With r²SCAN, we obtain for Ta2MoVC4 [C2/m] a minimum distance from C to its nearest neighbors of 2.148 Å and a first-shell C bond distance (max.) of 2.226 Å.
Calculations on GeSi3C6 [Cm] with r²SCAN yield a minimum distance from C to its nearest neighbors of 1.546 Å and a first-shell C bond distance (max.) of 1.674 Å.
Calculations on La2C3 [I-43d] (-1.5% uniaxial strain along [111], other dimensions held) with GGA-PBE yield a minimum distance from C to its nearest neighbors of 1.331 Å and a first-shell C bond distance (max.) of 1.331 Å.